Simulation summary

Calculations on NaBiMg2ZnTe5 in R3m, #160 with rev-vdW-DF2 yield a total magnetic moment per atom of 0.0 μB per atom.
With r2SCAN, we obtain for Be3B7N7Te3 in P-1 an E_f of -1.1 eV per atom.
With r2SCAN, we obtain for TlIn3Ga4N8 in P-4, #81 a K_0 of 161 GPa.
With r2SCAN, we obtain for CuZr3S6 in P31m, #157 a shear modulus of 32 GPa and a Young's modulus of 80 GPa.
With r2SCAN, we obtain for Rb17CuC18O18N18 in C2 a STH binding energy of 1.75 eV and a self-trapped hole level depth of 3.39 eV.
Calculations on CePrF6 in P321, #150 with r2SCAN (remark: 4f moments left out; the magnetic order is undecided) yield a total magnetic moment per atom of 0.1 μB per atom.
With r2SCAN, we obtain for MnFe4Si3 in Im-3m, #229 a volume of 10 Å3/atom.
Calculations on the (10-14) surface of Zr4SiCN4 in R3m, #160 with r2SCAN yield a surface energy of 2.1 J/m2.